HSE06 predicts that KBaSeI [P4/mmm] has a computed direct gap Eg,dir of 3.211 eV.

PBEsol predicts that GdScO2 [R-3m, rhombohedral] (P = 12 GPa) has a highest spin moment of any atom of 6.819 μ_B.

BLYP predicts that InZnGa6 [P4/mmm, tetragonal] (remark: doubtful: it includes the strain energy of another functional's geometry) has a ΔEf of 0.17 eV/atom.

r²SCAN gives Ba2CoAuN [P4/mmm, tetragonal] (P = 4.5 GPa) a computed bandgap of 0.00 eV.

r²SCAN+rVV10 gives Mg2SiGeSb4 [I-4, tetragonal] a computed bandgap of 0.73 eV.

PBEsol gives Ir4Ga3Zn [P4/mmm] a ΔEf of -0.38 eV/atom.

HISS gives Pt6AuAs [Fm-3m, cubic] (keeping the Pt6AuSb lattice) a computed bandgap of 0.00 eV.

r²SCAN+rVV10 predicts that ZrW2S5Se [Cm, monoclinic] (remark: without LO-TO splitting) has a highest optical phonon frequency at Γ of 429 cm^-1.

HSE06 predicts that ordered Hf0.5Ti0.5B2 [Pmmm, orthorhombic] has a lowest ω_opt(Γ) (< 0 if imaginary) of 240.5 cm^-1.

r²SCAN gives TaHfMo2P4 [Pmm2, orthorhombic] an electronic DOS in a window of about ±0.2 eV centered on the Fermi energy of 0.340 states/eV per atom.

PBEsol predicts that BeCuGaSe3 [Cm, monoclinic] has an effective mass of electrons of 0.12 m_e.

PET-OMAD-S (machine-learned potential) predicts that Sb4GaNAs4 [I-4, tetragonal] (remark: without LO-TO splitting) has a highest optical phonon frequency at Γ of 370 cm^-1.

PBEsol gives Ga [R-3m] (at 2 GPa) an electronic DOS in a window of about ±0.4 eV centered on the Fermi energy of 0.258 states/eV per atom.

HSE06 predicts that HgZn2S3 [P63mc, hexagonal] has a volume of 21.9 Å3/atom.

rev-vdW-DF2 gives Ti2MoC [C2/m] a ΔEf of -0.46 eV/atom.

r²SCAN gives PbGe2Si7 [R3m, rhombohedral] an electronic DOS in a window of about ±0.2 eV centered on the Fermi energy of 0.098 states/eV per atom.

HSE12s predicts that HfSeTe [P3m1] (+2% biaxial strain in the (0001) plane) has a computed bandgap of 0.61 eV.

PBEsol gives InAl5Sb6 [C222, orthorhombic] a volume of 30.0 Å3/atom.

rVV10 predicts that In2Sb2S3Se3 [R3m, rhombohedral] has a computed bandgap of 0.72 eV.

PBEsol predicts that BaNb2O6 [C2/m, monoclinic] ([001] axis strained by -2.4%, remaining dimensions unchanged) has an energy difference ΔE with respect to the unstrained lattice of 4.149 meV per atom and a uniaxial tensile stress (negative in compression) of -3.744 GPa.

r²SCAN predicts that Pt2Zn2Ge [P-3m1, trigonal] has a c-axis resistivity–mean free path product of 15.43 10⁻¹⁶ Ω m².

PBEsol gives RuCoAl [Cmcm] (-1.6% biaxial strain in the (001) plane) (remark: without LO-TO splitting) a highest optical phonon frequency at Γ of 414 cm^-1.

PET-OMAD-S+D3(BJ) (machine-learned potential) predicts that Cu2GaBS4 [I-4, tetragonal] (uniaxially strained by +1.5% along [100]) (remark: without LO-TO splitting) has a highest optical phonon frequency at Γ of 634 cm^-1.

LAK predicts that Cd4SnSe2Te3 [R3m, rhombohedral] has an electronic DOS in a window of about ±0.2 eV centered on the Fermi energy of 0.131 states/eV per atom.

PBEsol gives CoWP2 [P63/mmc] a phonon-induced electrical resistivity parallel to the basal plane at 300 K of 30.16 micro-ohm cm, a phonon-limited resistivity along the c axis at 300 K of 20.62 micro-ohm cm, a dimensionless electron–phonon coupling λel-ph of 0.452 and an electron MFP at 300 K of 5.035 nm.

TASK predicts that Sc3Y2N5 [Immm, orthorhombic] has a computed bandgap of 0.85 eV.

vdW-DF2 gives MnCr2Te4 [P-1] an electronic DOS in a window of about ±0.4 eV centered on the Fermi energy of 0.633 states/eV per atom and a highest spin moment of any atom of 3.560 μ_B.

r²SCAN+D3(BJ) predicts that K2NaH2F [Cm, monoclinic] has a hole effective mass (harmonic mean over directions) of 4.212 m_e.

HSE06 gives YScSi2 [Amm2, orthorhombic] (keeping the YScGe2 lattice) a lowest ω_opt(Γ) (< 0 if imaginary) of 168.0 cm^-1.

PBEsol predicts that TiNb2Ta2N5 [P3m1, trigonal] has a lowest ω_opt(Γ) (< 0 if imaginary) of 86.58 cm^-1, a phonon-induced electrical resistivity parallel to the basal plane at 300 K of 25.34 micro-ohm cm, a phonon-limited resistivity along the c axis at 300 K of 110.6 micro-ohm cm, a dimensionless electron–phonon coupling λel-ph of 0.240 and an electron MFP at 300 K of 10.61 nm.

SOGGA gives Mg2AlNbO6 [Fm-3m] a computed direct gap Eg,dir of 1.593 eV.

LDA gives NaRb2TlF6 [R-3, rhombohedral] ((0001) in-plane biaxial strain of -1.5%) an energy difference ΔE with respect to the unstrained lattice of 1.547 meV per atom and a mean in-plane stress (negative in compression) of -1.036 GPa.